Relaxed structures from a DFT study of Ta(NtBu)(NEt2)3 adsorbed on bare rutile SnO2(110)

They can include metastable forms and reference structures, such as a clean host or a free molecule. Learned potentials proposed many of the starting structures, and made any amorphous part.

A slab (C16H39N4O128Sn64Ta), relaxed in r2SCAN+rVV10 with the first 96 atoms held:
252
Lattice="14.4465 0 0 -6.2327 11.8843 0 0 0 37" pbc="T T F"
O 7.221 0 5
O 10.054 1.485 5
O 12.886 2.971 5
O 1.272 4.456 5
O 4.105 5.942 5
O 6.937 7.428 5
O 9.77 8.913 5
O -1.844 10.399 5
Sn 8.637 0.743 6.164
Sn 11.47 2.228 6.164
Sn -0.144 3.714 6.164
Sn 2.689 5.199 6.164
Sn 5.521 6.685 6.164
Sn 8.354 8.17 6.164
Sn -3.26 9.656 6.164
Sn -0.428 11.141 6.164
O 12.449 0.361 6.285
O 4.825 1.125 6.286
O 0.835 1.846 6.285
O 7.658 2.61 6.286
O 3.668 3.332 6.285
O 10.491 4.096 6.286
O 6.5 4.817 6.285
O -1.123 5.581 6.286
O 9.333 6.303 6.285
O 1.709 7.067 6.286
O -2.281 7.788 6.285
O 4.542 8.552 6.286
O 0.552 9.274 6.285
O 7.374 10.038 6.286
O 3.384 10.759 6.285
O -4.24 11.523 6.286
Sn 14.444 0 6.57
Sn 2.83 1.486 6.57
Sn 5.663 2.971 6.57
Sn 8.495 4.457 6.57
Sn 11.328 5.942 6.57
Sn -0.286 7.428 6.57
Sn 2.546 8.913 6.57
Sn 5.379 10.399 6.57
O 7.221 0 7.616
O 10.054 1.485 7.616
O 12.886 2.971 7.616
O 1.272 4.456 7.616
O 4.105 5.942 7.616
O 6.938 7.427 7.616
O 9.77 8.913 7.616
O -1.844 10.398 7.616
O 14.444 0.001 8.556
O 2.83 1.486 8.556
O 5.663 2.971 8.556
O 8.495 4.457 8.556
O 11.328 5.943 8.556
O -0.286 7.428 8.556
O 2.546 8.914 8.556
O 5.379 10.399 8.556
Sn 7.221 0 9.634
Sn 10.053 1.486 9.634
Sn 12.886 2.971 9.634
Sn 1.272 4.457 9.634
Sn 4.105 5.942 9.634
Sn 6.937 7.428 9.634
Sn 9.77 8.914 9.634
Sn -1.844 10.399 9.634
O 5.194 0.421 9.744
O 12.08 1.065 9.745
O 8.027 1.907 9.744
O 0.466 2.55 9.745
O 10.859 3.393 9.744
O 3.299 4.036 9.745
O -0.755 4.878 9.744
O 6.131 5.521 9.745
O 2.078 6.364 9.744
O 8.964 7.007 9.745
O 4.91 7.849 9.744
O -2.65 8.492 9.745
O 7.743 9.335 9.744
O 0.182 9.978 9.745
O -3.871 10.82 9.744
O 3.015 11.463 9.745
Sn 1.414 0.743 9.898
Sn 4.247 2.229 9.898
Sn 7.079 3.714 9.898
Sn 9.912 5.2 9.898
Sn -1.702 6.685 9.898
Sn 1.13 8.171 9.898
Sn 3.963 9.656 9.898
Sn 6.795 11.142 9.898
O 14.444 0 11.166
O 2.83 1.486 11.166
O 5.663 2.971 11.166
O 8.495 4.457 11.166
O 11.328 5.942 11.166
O -0.286 7.428 11.166
O 2.546 8.913 11.166
O 5.379 10.399 11.166
O 7.221 0.002 11.722
O 10.053 1.483 11.72
O -1.54 2.963 11.726
O 1.274 4.439 11.735
O 4.101 5.936 11.723
O 6.94 7.428 11.722
O -4.677 8.93 11.729
O -1.859 10.406 11.726
Sn 8.637 0.743 12.986
Sn 11.469 2.231 12.975
Sn -0.14 3.716 13.023
Sn 2.684 5.199 13.001
Sn 5.521 6.684 12.978
Sn 8.357 8.168 12.989
Sn -3.261 9.654 13.011
Sn -0.428 11.138 12.982
O 10.518 4.035 13.139
O 9.299 6.362 13.147
O 1.743 7.01 13.145
O 4.574 8.492 13.149
O 0.523 9.336 13.145
O 7.401 9.975 13.146
O 12.414 0.416 13.151
O 4.858 1.067 13.152
Sn 2.843 1.492 13.228
O 0.809 1.894 13.206
O 7.691 2.55 13.152
O 3.642 3.39 13.162
O 6.471 4.877 13.157
O -1.093 5.522 13.154
Sn 11.326 5.939 13.246
Sn -0.284 7.428 13.244
O -2.314 7.848 13.156
Sn 2.547 8.912 13.248
O 3.352 10.821 13.155
O -4.213 11.473 13.199
Sn 8.198 11.875 13.217
Sn 5.67 2.972 13.258
Sn 8.496 4.456 13.252
Sn 5.374 10.395 13.252
O 7.215 0.011 14.332
O 10.054 1.483 14.331
O 12.858 2.965 14.326
O 4.119 5.943 14.328
O 6.933 7.433 14.332
O 9.756 8.908 14.346
O -1.832 10.409 14.333
O 1.286 4.466 14.362
O 2.885 1.506 15.283
O 5.673 2.955 15.294
O 8.494 4.447 15.282
O 11.306 5.932 15.269
O -0.27 7.432 15.263
O 2.559 8.921 15.274
O 5.381 10.392 15.287
O 8.156 11.826 15.261
Sn 7.214 0.007 16.311
Sn 10.048 1.475 16.311
Sn 12.868 2.972 16.312
Sn 4.124 5.939 16.307
Sn 6.939 7.434 16.31
Sn -4.667 8.904 16.34
Sn -1.836 10.391 16.32
O 0.418 2.561 16.424
Sn 1.274 4.463 16.371
Sn 1.392 0.738 16.476
O -0.75 4.818 16.533
O -2.662 8.542 16.525
O -3.841 10.785 16.48
O 5.197 0.375 16.632
O 12.056 1.101 16.621
O 8.048 1.842 16.635
O 10.869 3.312 16.631
O 3.309 4.076 16.602
O 6.111 5.579 16.622
O 2.155 6.325 16.593
O 8.919 7.062 16.613
O 4.958 7.798 16.633
O 7.774 9.293 16.633
O 0.163 10.047 16.584
O 2.982 11.52 16.617
Sn 4.241 2.231 16.742
Sn 7.074 3.709 16.73
Sn 9.904 5.193 16.725
Sn -1.7 6.673 16.675
Sn 1.145 8.168 16.705
Sn 3.964 9.657 16.726
Sn 6.79 11.136 16.723
O 0.114 0.051 17.916
O 2.661 1.402 17.93
O 5.645 2.954 17.929
O 8.486 4.456 17.909
O -3.116 5.958 17.887
O -0.288 7.421 17.869
O 2.542 8.93 17.902
O 5.389 10.418 17.919
H 1.221 4.165 18.331
H -4.201 9.008 18.459
H -1.189 3.609 18.555
H -1.709 9.376 18.651
H 13.077 1.841 18.844
H -1.49 11.19 18.795
H 8.764 9.88 18.939
C -1.02 2.78 19.283
C -4.728 9.527 19.323
C -1.554 10.23 19.32
N 0.392 2.655 19.529
C 1.115 3.839 19.481
H 12.81 0.07 19.706
Ta 1.509 0.75 19.705
H 2.159 3.652 19.722
H -0.362 5.438 19.713
N -3.964 10.666 19.745
H -0.58 10.045 19.783
H 1.304 5.928 19.926
H 8.755 7.701 19.932
H 7.043 9.571 20.027
H 5.13 2.145 20.071
H 11.476 3.103 20.14
C 0.598 5.119 20.118
C 9.502 8.393 20.325
C -2.684 10.32 20.344
C 12.518 3.123 20.468
H -4.04 7.813 20.501
H 5.457 9.997 20.632
C 6.844 11.625 20.709
C 6.525 10.13 20.802
N 2.689 1.381 20.877
H -1.72 4.114 20.863
H -2.744 9.37 20.884
N 0.005 0.118 21
H 5.333 0.631 20.973
H 3.705 3.97 21.029
C 5.1 1.693 21.064
H -2.431 11.089 21.069
H 0.507 4.976 21.197
H 12.657 2.393 21.261
H 9.14 8.799 21.271
H 12.415 0.262 21.416
C 3.73 1.904 21.725
H 5.881 2.157 21.671
H 6.783 9.712 21.776
C 3.521 3.41 21.947
H 2.505 3.614 22.29
C 0.306 0.009 22.422
H -4.869 11.654 22.536
H 0.539 2.131 22.74
H 4.221 3.775 22.701
H 7.945 11.07 22.863
H 3.801 0.122 22.981
C 3.695 1.202 23.091
C -0.003 1.297 23.186
H 13.376 1.523 23.166
H 2.757 1.408 23.607
H 4.516 1.562 23.714
H 0.297 1.194 24.232

A slab (C16H39N4O128Sn64Ta), relaxed in r2SCAN+rVV10 with the first 96 atoms held:
252
Lattice="14.4465 0 0 -6.2327 11.8843 0 0 0 37" pbc="T T F"
O 7.221 0 5
O 10.054 1.485 5
O 12.886 2.971 5
O 1.272 4.456 5
O 4.105 5.942 5
O 6.937 7.428 5
O 9.77 8.913 5
O -1.844 10.399 5
Sn 8.637 0.743 6.164
Sn 11.47 2.228 6.164
Sn -0.144 3.714 6.164
Sn 2.689 5.199 6.164
Sn 5.521 6.685 6.164
Sn 8.354 8.17 6.164
Sn -3.26 9.656 6.164
Sn -0.428 11.141 6.164
O 12.449 0.361 6.285
O 4.825 1.125 6.286
O 0.835 1.846 6.285
O 7.658 2.61 6.286
O 3.668 3.332 6.285
O 10.491 4.096 6.286
O 6.5 4.817 6.285
O -1.123 5.581 6.286
O 9.333 6.303 6.285
O 1.709 7.067 6.286
O -2.281 7.788 6.285
O 4.542 8.552 6.286
O 0.552 9.274 6.285
O 7.374 10.038 6.286
O 3.384 10.759 6.285
O -4.24 11.523 6.286
Sn 14.444 0 6.57
Sn 2.83 1.486 6.57
Sn 5.663 2.971 6.57
Sn 8.495 4.457 6.57
Sn 11.328 5.942 6.57
Sn -0.286 7.428 6.57
Sn 2.546 8.913 6.57
Sn 5.379 10.399 6.57
O 7.221 0 7.616
O 10.054 1.485 7.616
O 12.886 2.971 7.616
O 1.272 4.456 7.616
O 4.105 5.942 7.616
O 6.938 7.427 7.616
O 9.77 8.913 7.616
O -1.844 10.398 7.616
O 14.444 0.001 8.556
O 2.83 1.486 8.556
O 5.663 2.971 8.556
O 8.495 4.457 8.556
O 11.328 5.943 8.556
O -0.286 7.428 8.556
O 2.546 8.914 8.556
O 5.379 10.399 8.556
Sn 7.221 0 9.634
Sn 10.053 1.486 9.634
Sn 12.886 2.971 9.634
Sn 1.272 4.457 9.634
Sn 4.105 5.942 9.634
Sn 6.937 7.428 9.634
Sn 9.77 8.914 9.634
Sn -1.844 10.399 9.634
O 5.194 0.421 9.744
O 12.08 1.065 9.745
O 8.027 1.907 9.744
O 0.466 2.55 9.745
O 10.859 3.393 9.744
O 3.299 4.036 9.745
O -0.755 4.878 9.744
O 6.131 5.521 9.745
O 2.078 6.364 9.744
O 8.964 7.007 9.745
O 4.91 7.849 9.744
O -2.65 8.492 9.745
O 7.743 9.335 9.744
O 0.182 9.978 9.745
O -3.871 10.82 9.744
O 3.015 11.463 9.745
Sn 1.414 0.743 9.898
Sn 4.247 2.229 9.898
Sn 7.079 3.714 9.898
Sn 9.912 5.2 9.898
Sn -1.702 6.685 9.898
Sn 1.13 8.171 9.898
Sn 3.963 9.656 9.898
Sn 6.795 11.142 9.898
O 14.444 0 11.166
O 2.83 1.486 11.166
O 5.663 2.971 11.166
O 8.495 4.457 11.166
O 11.328 5.942 11.166
O -0.286 7.428 11.166
O 2.546 8.913 11.166
O 5.379 10.399 11.166
O 7.26 0.012 11.737
O 12.856 2.948 11.732
O 1.272 4.45 11.713
O 4.099 5.946 11.718
O 6.936 7.431 11.716
O -4.674 8.919 11.72
O -1.841 10.399 11.715
O 10.053 1.476 11.76
Sn -0.156 3.707 12.959
Sn 2.683 5.195 12.982
Sn 5.519 6.684 12.977
Sn 8.359 8.169 12.977
Sn -3.254 9.658 12.985
Sn -0.415 11.151 12.963
Sn 8.664 0.756 13.086
O 4.854 1.07 13.139
O 0.806 1.905 13.147
Sn 11.44 2.211 13.068
O 3.634 3.393 13.143
O 6.464 4.881 13.137
O -1.09 5.524 13.133
O 9.305 6.368 13.139
O 1.735 6.999 13.129
O -2.315 7.849 13.149
O 0.516 9.33 13.141
O 7.405 9.972 13.146
O -4.201 11.464 13.133
O 12.425 0.407 13.18
Sn 2.832 1.487 13.245
O 7.686 2.56 13.17
Sn 5.662 2.972 13.246
O 10.515 4.041 13.162
Sn 8.494 4.459 13.246
Sn 11.331 5.938 13.243
Sn -0.289 7.426 13.246
O 4.577 8.492 13.151
Sn 2.54 8.906 13.224
Sn 5.383 10.397 13.241
O 3.363 10.807 13.188
Sn -6.226 11.881 13.232
O -1.543 2.995 14.319
O 1.263 4.46 14.323
O 4.104 5.936 14.324
O 6.945 7.421 14.319
O 9.761 8.925 14.335
O -1.844 10.407 14.318
O 0.953 11.881 14.332
O 10.063 1.487 14.467
O 2.529 8.842 15.235
O -6.178 11.839 15.25
O 2.836 1.488 15.271
O 5.64 2.999 15.271
O 8.464 4.516 15.266
O -3.109 5.946 15.265
O -0.288 7.416 15.272
O 5.421 10.355 15.289
Sn 7.209 0.003 16.315
Sn -1.556 2.985 16.289
Sn 1.272 4.466 16.304
Sn 4.102 5.945 16.301
Sn 6.946 7.408 16.291
Sn 9.765 8.919 16.315
Sn -1.852 10.405 16.297
O 2.954 11.448 16.431
O 12.131 1.109 16.484
O 4.942 7.815 16.505
O 5.204 0.362 16.601
Sn 10.08 1.424 16.628
O 8.038 1.835 16.557
O 0.441 2.618 16.595
O 10.929 3.344 16.608
O 3.266 4.1 16.608
O -0.716 4.83 16.629
O 2.114 6.312 16.635
O 8.933 7.073 16.606
O -2.683 8.558 16.592
Sn 3.927 9.646 16.588
O 0.135 10.034 16.6
O -3.846 10.762 16.637
Sn 6.825 11.162 16.642
Sn 1.428 0.76 16.699
Sn 4.248 2.234 16.725
Sn 7.084 3.695 16.69
Sn 9.925 5.189 16.68
O 6.085 5.59 16.662
Sn -1.707 6.692 16.724
Sn 1.109 8.172 16.702
O 7.749 9.272 16.657
O 2.546 8.958 17.843
O -0.014 0.029 17.858
O 2.824 1.498 17.898
O 5.68 2.959 17.894
O 8.504 4.444 17.866
O 11.298 5.983 17.883
O -0.289 7.438 17.9
O 5.319 10.464 17.899
H 6.93 0.657 18.715
N 10.179 1.06 18.834
H 12.114 1.873 18.768
H 1.989 11.259 18.763
H 5.598 8.275 18.877
H 4.087 7.409 18.996
H 8.473 2.331 19.08
H 10.277 3.832 19.065
C 7.811 0.268 19.251
C 8.853 1.375 19.448
C 11.251 1.917 19.438
H 7.153 9.3 19.433
H 8.43 10.494 19.463
C 4.872 7.89 19.594
C 10.905 3.352 19.81
H 11.818 3.941 19.912
H 6.052 6.108 19.872
H 1.633 8.236 19.976
Ta 4.82 10.941 19.991
H -0.132 1.448 20.139
C 7.682 9.991 20.091
H 1.181 11.795 20.202
N 4.288 9.032 20.294
H 11.584 1.429 20.368
H 2.516 6.769 20.394
H 9.024 1.491 20.517
C 5.543 6.853 20.49
N 6.726 10.981 20.576
H 1.068 0.297 20.689
H 10.369 3.401 20.757
C 2.173 7.732 20.777
H 8.889 8.339 20.762
C 0.205 0.883 21.008
H 4.822 6.321 21.11
H 6.282 7.316 21.144
C 8.376 9.199 21.198
C 3.311 8.601 21.299
N 4.091 11.571 21.508
C 13.528 0.012 21.561
H 1.479 7.526 21.595
H 2.9 9.499 21.747
H 9.122 9.799 21.719
H 0.539 1.58 21.78
H 12.723 0.641 21.934
H 7.656 8.835 21.933
H 3.839 8.064 22.101
H 7.828 0.671 22.22
H 9.727 2.244 22.398
H 7.662 11.325 22.424
H 1.748 10.858 22.704
C 9.851 0.104 22.801
C 2.089 11.873 22.913
H 11.31 1.72 22.992
C 10.234 1.566 23.085
H 4.003 10.048 23.704
H 5.363 11.171 23.796
H 8.003 0.251 23.924
C 4.277 11.091 23.861
H 9.939 1.837 24.101
H 3.963 11.388 24.865

A slab (C16H39N4O128Sn64Ta), relaxed in r2SCAN+rVV10 with the first 96 atoms held:
252
Lattice="14.4465 0 0 -6.2327 11.8843 0 0 0 37" pbc="T T F"
O 7.221 0 5
O 10.054 1.485 5
O 12.886 2.971 5
O 1.272 4.456 5
O 4.105 5.942 5
O 6.937 7.428 5
O 9.77 8.913 5
O -1.844 10.399 5
Sn 8.637 0.743 6.164
Sn 11.47 2.228 6.164
Sn -0.144 3.714 6.164
Sn 2.689 5.199 6.164
Sn 5.521 6.685 6.164
Sn 8.354 8.17 6.164
Sn -3.26 9.656 6.164
Sn -0.428 11.141 6.164
O 12.449 0.361 6.285
O 4.825 1.125 6.286
O 0.835 1.846 6.285
O 7.658 2.61 6.286
O 3.668 3.332 6.285
O 10.491 4.096 6.286
O 6.5 4.817 6.285
O -1.123 5.581 6.286
O 9.333 6.303 6.285
O 1.709 7.067 6.286
O -2.281 7.788 6.285
O 4.542 8.552 6.286
O 0.552 9.274 6.285
O 7.374 10.038 6.286
O 3.384 10.759 6.285
O -4.24 11.523 6.286
Sn 14.444 0 6.57
Sn 2.83 1.486 6.57
Sn 5.663 2.971 6.57
Sn 8.495 4.457 6.57
Sn 11.328 5.942 6.57
Sn -0.286 7.428 6.57
Sn 2.546 8.913 6.57
Sn 5.379 10.399 6.57
O 7.221 0 7.616
O 10.054 1.485 7.616
O 12.886 2.971 7.616
O 1.272 4.456 7.616
O 4.105 5.942 7.616
O 6.938 7.427 7.616
O 9.77 8.913 7.616
O -1.844 10.398 7.616
O 14.444 0.001 8.556
O 2.83 1.486 8.556
O 5.663 2.971 8.556
O 8.495 4.457 8.556
O 11.328 5.943 8.556
O -0.286 7.428 8.556
O 2.546 8.914 8.556
O 5.379 10.399 8.556
Sn 7.221 0 9.634
Sn 10.053 1.486 9.634
Sn 12.886 2.971 9.634
Sn 1.272 4.457 9.634
Sn 4.105 5.942 9.634
Sn 6.937 7.428 9.634
Sn 9.77 8.914 9.634
Sn -1.844 10.399 9.634
O 5.194 0.421 9.744
O 12.08 1.065 9.745
O 8.027 1.907 9.744
O 0.466 2.55 9.745
O 10.859 3.393 9.744
O 3.299 4.036 9.745
O -0.755 4.878 9.744
O 6.131 5.521 9.745
O 2.078 6.364 9.744
O 8.964 7.007 9.745
O 4.91 7.849 9.744
O -2.65 8.492 9.745
O 7.743 9.335 9.744
O 0.182 9.978 9.745
O -3.871 10.82 9.744
O 3.015 11.463 9.745
Sn 1.414 0.743 9.898
Sn 4.247 2.229 9.898
Sn 7.079 3.714 9.898
Sn 9.912 5.2 9.898
Sn -1.702 6.685 9.898
Sn 1.13 8.171 9.898
Sn 3.963 9.656 9.898
Sn 6.795 11.142 9.898
O 14.444 0 11.166
O 2.83 1.486 11.166
O 5.663 2.971 11.166
O 8.495 4.457 11.166
O 11.328 5.942 11.166
O -0.286 7.428 11.166
O 2.546 8.913 11.166
O 5.379 10.399 11.166
O 7.22 0.004 11.726
O 10.047 1.483 11.718
O -1.535 2.968 11.723
O 1.275 4.441 11.743
O 4.094 5.932 11.724
O 6.939 7.428 11.718
O -4.678 8.931 11.726
O -1.856 10.41 11.727
Sn 8.636 0.742 12.993
Sn 11.469 2.231 12.963
Sn -0.136 3.72 13.035
Sn 2.679 5.198 13.02
Sn 5.52 6.683 12.972
Sn 8.356 8.169 12.983
Sn -3.26 9.658 13.005
Sn -0.427 11.139 12.987
O 12.412 0.415 13.143
O 10.518 4.037 13.139
O 9.297 6.363 13.14
O -2.315 7.852 13.147
O 4.574 8.493 13.149
O 0.523 9.339 13.14
O 7.402 9.975 13.142
O 4.857 1.067 13.155
Sn 2.841 1.492 13.231
O 0.811 1.894 13.208
O 7.693 2.55 13.151
O 3.642 3.388 13.17
O 6.472 4.877 13.155
O -1.095 5.525 13.159
Sn 11.324 5.943 13.242
O 1.741 7.012 13.153
Sn -0.285 7.431 13.242
Sn 2.547 8.914 13.248
O 3.353 10.822 13.155
O -4.214 11.473 13.196
Sn 8.196 11.877 13.219
Sn 5.671 2.972 13.253
Sn 8.498 4.457 13.251
Sn 5.375 10.395 13.257
O 7.211 0.011 14.345
O 10.056 1.484 14.33
O 12.854 2.953 14.31
O 4.13 5.944 14.321
O 6.935 7.437 14.329
O 9.759 8.906 14.338
O -1.834 10.411 14.339
O 1.283 4.463 14.39
O 2.887 1.49 15.291
O 5.692 2.941 15.287
O 8.497 4.452 15.28
O 11.29 5.961 15.263
O -0.286 7.46 15.258
O 2.556 8.941 15.271
O 5.391 10.393 15.293
O 8.151 11.823 15.259
Sn 7.215 -0.001 16.328
Sn 10.047 1.48 16.31
Sn 12.863 2.967 16.292
Sn 4.136 5.933 16.298
Sn 6.941 7.443 16.308
Sn -4.667 8.907 16.325
Sn -1.848 10.399 16.326
O 0.394 2.548 16.43
Sn 1.259 4.475 16.422
Sn 1.378 0.745 16.485
O -0.795 4.81 16.472
O 2.178 6.34 16.549
O -3.857 10.786 16.48
O 12.054 1.106 16.627
O 8.05 1.842 16.642
O 10.871 3.322 16.608
O 3.326 4.077 16.576
O 6.124 5.584 16.614
O 8.922 7.072 16.618
O 4.961 7.798 16.631
O -2.668 8.552 16.567
O 0.154 10.039 16.609
O 2.987 11.524 16.622
O 5.199 0.367 16.691
Sn 4.259 2.242 16.72
Sn 7.086 3.714 16.73
Sn 9.909 5.203 16.721
Sn -1.698 6.674 16.665
Sn 1.157 8.161 16.698
O 7.785 9.297 16.651
Sn 3.971 9.66 16.725
Sn 6.8 11.144 16.747
O 0.13 0.052 17.924
O 2.679 1.43 17.923
O 5.648 2.976 17.922
O 8.499 4.458 17.909
O -3.121 5.983 17.883
O -0.235 7.326 17.852
O 2.546 8.933 17.899
O 5.39 10.419 17.925
H 1.212 4.199 18.276
H -4.041 8.898 18.565
H 12.792 2.281 18.734
H -1.478 4.092 18.748
H -1.181 9.741 18.791
H 8.966 9.912 18.908
C -1.635 3.191 19.349
H 2.541 3.592 19.299
C -4.556 9.522 19.334
H -2.104 8.353 19.379
C 1.498 3.844 19.496
Ta 1.794 0.748 19.735
H 2.054 5.899 19.727
C -1.613 9.275 19.686
N -3.711 10.656 19.673
H 13.113 0.285 19.795
N 0.766 2.758 19.844
H 11.82 3.297 19.795
H 7.135 9.719 19.932
H 5.434 2.18 20.042
H 0.341 5.64 19.969
C 1.324 5.205 20.146
H 8.828 7.825 20.129
H -0.762 8.998 20.312
C -0.552 3.031 20.409
C -2.52 10.253 20.409
C 9.58 8.542 20.465
H 5.595 10.241 20.574
H -1.967 11.156 20.647
C 6.671 10.267 20.749
H -3.987 7.973 20.763
C 7.126 11.728 20.761
H 5.733 0.636 20.86
N 3.048 1.28 20.868
N 0.324 0.072 21.036
C 5.452 1.681 21.011
H -0.528 3.928 21.034
H -0.813 2.206 21.062
H 3.885 3.866 21.096
H 1.498 5.124 21.222
H 9.188 9.076 21.33
H -2.815 9.807 21.373
H 12.763 0.365 21.528
H 6.226 2.147 21.625
C 4.092 1.793 21.715
H 6.888 9.759 21.689
C 3.811 3.274 22.009
H 2.812 3.398 22.43
C -5.577 11.726 22.437
H -4.525 11.442 22.506
H 4.543 3.659 22.723
H 8.277 10.891 22.83
H 0.998 1.917 22.927
H -1.957 11.835 22.859
C 4.121 1.016 23.039
C 0.413 1.077 23.305
H -0.641 1.362 23.307
H 3.187 1.144 23.586
H 4.939 1.379 23.664
H 0.708 0.876 24.337
